Calculated properties

Au2 Ba1 Sn1 Zn1 (I-4m2) / r2SCAN meta-GGA / Sn 5s orbital occupancy per atom 1.7 / occupied Sn 5s band center relative to the Fermi level -7.38 eV / Sn 5p orbital occupancy per atom 3.4 / occupied Sn 5p band center relative to the Fermi level -2.90 eV
sodium hexabromorhenate (R-3) / r2SCAN+rVV10 shifted to the HSE06 gap / refractive index at 589 nm (E ⊥ c) 2.09 / RI at 589 nm (along c) 2.10
Ba1 Cu6 Ge2 S8 (Pbcm) / r2SCAN meta-GGA / a-axis hole effective mass 1.3 m0 / c-axis hole effective mass 2.0 m0 / effective mass of holes in the b direction 5.3 m0
In2 Mg2 Sn1 (C2/c) / r2SCAN meta-GGA / Sn 5p orbital occupancy per atom 3.3 / occupied Sn 5p band center relative to the Fermi level -2.82 eV
SrCa2RhIn (P4/mmm) / r2SCAN meta-GGA / average Sr Bader charge 1.05 e / average Ca Bader charge 1.16 e / average Rh Bader charge -2.13 e / average In Bader charge -0.98 e
NiRh9Ir2 (P4/mmm) / r2SCAN meta-GGA / average Ni Bader charge 0.24 e / average Rh Bader charge 0.01 e / average Ir Bader charge -0.15 e
Sr2Mg2Sb3 (C2/m) / r2SCAN+rVV10 / E(VB) − E(VB−1) 0.25 eV
Sr3Cu4Si2 (C2/m) / r2SCAN meta-GGA / elastic constant C11 93.1 GPa / elastic constant C12 31.4 GPa / elastic constant C13 28.8 GPa / elastic constant C22 127 GPa / elastic constant C23 44.4 GPa / elastic constant C33 81.6 GPa
U2CmO6 (Cc) / r2SCAN+U / valence-band effective DOS at 300 K 1.8e+20 cm⁻³ / splitting between the top valence band and the next same-spin band 0.03 eV / magnitude of the VBM offset between spin channels 2.60 eV
C5H6N2O2S (P-1) / r2SCAN+rVV10 / shortest H–N distance 1.02 Å / shortest C–H distance 1.08 Å / shortest C–N distance 1.33 Å / nearest-neighbour C–C distance 1.39 Å / shortest O–S distance 1.44 Å
Fe2(C2O4)(HPO4)2·4H2O (P21/c) / r2SCAN+U+rVV10 / average Fe Bader charge 2.03 e / average H Bader charge 0.65 e / average C Bader charge 1.76 e / average P Bader charge 3.89 e / average O Bader charge -1.37 e
Ba5 O14 V5 (P1) / r2SCAN+U / calculated energy gap E_g in the insulating spin channel 2.56 eV